ScCr₄Al₈ (space group I4/mmm) | DFT-r2SCAN | antiferromagnetic-to-paramagnetic transition temperature 1600 K | lowest magnon velocity 100 km/s
C₂₂H₂₀Mn₂N₄O₁₂P₂ (space group P-1) | r2SCAN+rVV10 | antiferromagnetic-to-paramagnetic transition temperature 0.54 K
La2MgCo2 (space group Immm) | DFT-r2SCAN | antiferromagnetic-to-paramagnetic transition temperature 193 K | spin wave (SW) bandwidth WSW 578 meV | maximum magnon velocity v_max 100 km/s | lowest magnon velocity 58 km/s
YFeAl₅ (space group P4/mmm) | DFT-r2SCAN | antiferromagnetic-to-paramagnetic transition temperature 791 K | mean-field ordering temperature 979 K | maximum magnon velocity v_max 210 km/s | lowest magnon velocity 140 km/s
CaV₄O₁₀ (space group Pmm2) | r2SCAN+U | antiferromagnetic-to-paramagnetic transition temperature 5.8 K
Sc₂Mg₂Ti (space group I4/mmm) | DFT-r2SCAN (remark: The state that began with all its spins parallel has lost its moments, and lies 107 meV per spin above this order in r2SCAN, which is far less than parallel spins do in the model. So its spins don't follow the model, and none of these values can be relied on) | antiferromagnetic-to-paramagnetic transition temperature 319 K
TaVRh₂ (space group P4/mmm) | DFT-r2SCAN | antiferromagnetic-to-paramagnetic transition temperature 352 K | maximum magnon velocity v_max 82 km/s
K2NiF4-type Sr₂MnO₄ | DFT-r2SCAN | antiferromagnetic-to-paramagnetic transition temperature 80 K | mean-field ordering temperature 217 K | Curie–Weiss temperature -269 K | spin wave (SW) bandwidth WSW 37 meV | maximum magnon velocity v_max 15 km/s; vs experiment: Néel temperature = 170 K (β, K2NiF4 type, approximate)
Sc₄ZrAl₂ (space group R-3m) | DFT-r2SCAN | antiferromagnetic-to-paramagnetic transition temperature 65 K
Ta₂Co₂Au (space group P4/mbm) | DFT-r2SCAN (remark: The state that began with all its spins parallel has moments of quite other sizes, and lies 22 meV per spin above this order in r2SCAN, which is far less than in the model. So its spins don't follow the model, and none of these values can be relied on) | antiferromagnetic-to-paramagnetic transition temperature 223 K | Curie–Weiss temperature -4.3 K
TlCr5S8 (space group C2/m) | DFT-r2SCAN | antiferromagnetic-to-paramagnetic transition temperature 100 K | Curie–Weiss temperature -23 K; vs experiment: Néel temperature = 82 K (powder, magnetic susceptibility), Curie-Weiss temperature = -208 K (powder, magnetic susceptibility)
BaCoP (space group Cmce) | DFT-r2SCAN | antiferromagnetic-to-paramagnetic transition temperature 40 K | mean-field ordering temperature 85 K | spin wave (SW) bandwidth WSW 263 meV | maximum magnon velocity v_max 110 km/s
ZnMnIn₄S₈ (space group Cm) | r2SCAN+rVV10 | antiferromagnetic-to-paramagnetic transition temperature 7.7 K | mean-field ordering temperature 23 K | Curie–Weiss temperature -51 K | spin wave (SW) bandwidth WSW 3.0 meV
Y₂FeNiSi₄ (space group Amm2) | DFT-r2SCAN | antiferromagnetic-to-paramagnetic transition temperature 145 K | mean-field ordering temperature 197 K | Curie–Weiss temperature -175 K | spin wave (SW) bandwidth WSW 84 meV | maximum magnon velocity v_max 45 km/s
Fe2HfSn (space group Fm-3m) | DFT-r2SCAN | antiferromagnetic-to-paramagnetic transition temperature 363 K | mean-field ordering temperature 584 K | Curie–Weiss temperature -124 K | spin wave (SW) bandwidth WSW 530 meV | maximum magnon velocity v_max 71 km/s | lowest magnon velocity 50 km/s
Mn2CrTaO6 (space group R3) | DFT-r2SCAN | antiferromagnetic-to-paramagnetic transition temperature 62 K | mean-field ordering temperature 107 K | Curie–Weiss temperature -238 K | spin wave (SW) bandwidth WSW 26 meV | maximum magnon velocity v_max 3.1 km/s | lowest magnon velocity 2.1 km/s
BiRuO₄ (space group Cmcm) | DFT-r2SCAN | antiferromagnetic-to-paramagnetic transition temperature 364 K | mean-field ordering temperature 835 K | Curie–Weiss temperature -493 K | spin wave (SW) bandwidth WSW 230 meV | maximum magnon velocity v_max 75 km/s
Sr2CoZrO6 (space group Fm-3m) | r2SCAN+U | antiferromagnetic-to-paramagnetic transition temperature 5.3 K | mean-field ordering temperature 7.1 K | Curie–Weiss temperature -11 K | spin wave (SW) bandwidth WSW 4.7 meV | maximum magnon velocity v_max 3.3 km/s | lowest magnon velocity 2.4 km/s
Cr2O5 (space group P-1) | DFT-r2SCAN | antiferromagnetic-to-paramagnetic transition temperature 81 K; vs experiment: Cr2O5 (phase not stated): Néel temperature = 100 K
La₂Rh₃Sn₅ (space group Ibam) | DFT-r2SCAN | antiferromagnetic-to-paramagnetic transition temperature 32 K
Cr₂RhIr (space group Cmmm) | DFT-r2SCAN | antiferromagnetic-to-paramagnetic transition temperature 889 K | mean-field ordering temperature 1320 K
Li₄Fe₃TeO₁₂ (space group P2) | DFT-r2SCAN | antiferromagnetic-to-paramagnetic transition temperature 43 K | mean-field ordering temperature 269 K | Curie–Weiss temperature -286 K
Mn₂GeS₄ (space group Pnma) | DFT-r2SCAN | antiferromagnetic-to-paramagnetic transition temperature 111 K | mean-field ordering temperature 190 K | Curie–Weiss temperature -315 K | spin wave (SW) bandwidth WSW 29 meV | maximum magnon velocity v_max 6.7 km/s | lowest magnon velocity 2.9 km/s
NaVTcS₃ (space group P-1) | DFT-r2SCAN | antiferromagnetic-to-paramagnetic transition temperature 155 K | mean-field ordering temperature 663 K
Sc₂MgFeC (space group P4/mmm) | DFT-r2SCAN | antiferromagnetic-to-paramagnetic transition temperature 277 K | mean-field ordering temperature 611 K | Curie–Weiss temperature -787 K | spin wave (SW) bandwidth WSW 195 meV | maximum magnon velocity v_max 130 km/s | lowest magnon velocity 35 km/s
La₄Mg₃Co₂ (space group P2/m) | DFT-r2SCAN | antiferromagnetic-to-paramagnetic transition temperature 208 K | spin wave (SW) bandwidth WSW 510 meV
TiAuAl (space group P6₃/mmc) | DFT-r2SCAN | antiferromagnetic-to-paramagnetic transition temperature 108 K | maximum magnon velocity v_max 43 km/s | lowest magnon velocity 20 km/s
FeSc2NpO8 (space group Cmmm) | r2SCAN+U | antiferromagnetic-to-paramagnetic transition temperature 9.4 K
Zr2VAu (space group P4/mmm) | DFT-r2SCAN | antiferromagnetic-to-paramagnetic transition temperature 188 K | mean-field ordering temperature 236 K | Curie–Weiss temperature 90 K | spin wave (SW) bandwidth WSW 123 meV | maximum magnon velocity v_max 19 km/s
FeNi4Al5 (space group P4/mmm) | DFT-r2SCAN (remark: With all its spins parallel, the crystal lies 18 meV per spin above this order in r2SCAN, which is far less than in the model. So its spins don't follow the model, and none of these values can be relied on) | antiferromagnetic-to-paramagnetic transition temperature 254 K | mean-field ordering temperature 419 K | Curie–Weiss temperature -158 K | spin wave (SW) bandwidth WSW 129 meV | maximum magnon velocity v_max 43 km/s
Mn₂MoGe (space group I4/mmm) | DFT-r2SCAN | antiferromagnetic-to-paramagnetic transition temperature 961 K | mean-field ordering temperature 1190 K | Curie–Weiss temperature 423 K | spin wave (SW) bandwidth WSW 279 meV | maximum magnon velocity v_max 42 km/s
SrCaMn₂O₆ (space group Pmc2₁) | DFT-r2SCAN | antiferromagnetic-to-paramagnetic transition temperature 100 K | mean-field ordering temperature 165 K | Curie–Weiss temperature -248 K | spin wave (SW) bandwidth WSW 32 meV | maximum magnon velocity v_max 10 km/s | lowest magnon velocity 6.8 km/s